Calculated properties

formula, symmetry, functional, remark, top zone-centre optical mode [cm^-1]
Na2BiCuCl6, "R3, No. 146", r2SCAN+rVV10, without LO-TO splitting, 269
Tl2Sr(SeO4)2, "R-3m, No. 166", r2SCAN, without LO-TO splitting, 871